Simulation summary

[GFN1-xTB (tight binding)] wurtzite SiGe: polycrystalline shear modulus in the Voigt-Reuss-Hill approximation = 38.04 GPa, isotropic Young's modulus in the Voigt–Reuss–Hill (VRH) scheme = 97.73 GPa, ΔE relative to Pm = 12.89 meV/atom, Poisson's ratio (Voigt–Reuss–Hill average) = 0.285, Vickers hardness predicted by an empirical model = 5.744 GPa
[AM05] TlGaSTe in Fmmm (remark: doubtful: it includes the strain energy of another functional's geometry): formation energy per atom = 0.02 eV atom⁻¹
[r2SCAN] Pt3GeSi in Cmcm, biaxially strained by -3% in the (001) plane: volume per atom = 15.2 Å3/atom
[PBE] Mg3SeTe2 in C222: volume per atom = 28.1 Å3/atom
[SevenNet-0 (machine-learned potential)] TiHf3C3N in R3m, biaxially strained by +2% in the (0001) plane: strain energy per atom = 12.77 meV/atom, average in-plane stress (σxx + σyy)/2 (tensile > 0) = 8.546 GPa
[HSEsol] TiNbO4 in I-4m2: net spin moment = 0.12 μB per atom
[PET-OMat-S (machine-learned potential)] VTaHfC3 in P3m1: formation energy per atom = -0.69 eV atom⁻¹
[WC] RuSi2 in Fm-3m: volume per atom = 15.2 Å3/atom